Crystal & System & Theory & Remark & Initial-state O 1s binding-energy shift (relative to its element's mean in the defect-free film) [eV] & Initial-state O 1s binding-energy shift (relative to the same atom without the defect) [eV] \\
\hline
low-density non-crystalline InGaZnO₄ (mass density 5.53 g/cm³) & O atom (bonded to 3 In and 1 Ga; 3.01 Å from the defect) at interstitial H (charge +1; as a hydroxyl; nearest metals Ga at 2.3 Å, In at 2.8 Å, In at 2.9 Å, In at 3.2 Å and In at 3.3 Å) & r²SCAN & not checked against measurements; a learned potential made the glass; without the cell's charged background, about 0.2 eV higher per unit of positive charge; with the core hole its sign may differ & 0.24 & 0.24 \\